First-principles data

crystal & system & theory & ¹³C hyperfine tensor eigenvalue with the smallest absolute value [MHz] & middle principal component of the carbon-13 HFC tensor (ordered by magnitude) [MHz] & largest-magnitude principal component of the carbon-13 HFC tensor [MHz] & core polarisation term of the ¹³C isotropic HFCC [MHz] \\
\hline
4H-SiC & defect pair of vanadium replacing Si and F at an interstitial site, 4H polytype, charge +1, spin 1/2, on the quasi-cubic site of Si, about C1 symmetry, nucleus: C with 3 Si at 1.82 to 1.87 Å and 1 V at 1.99 Å, 1.99 Å from the atom with the most spin & hybrid DFT (HSE06) & -6.68 & -15.1 & -15.9 & 1.32 \\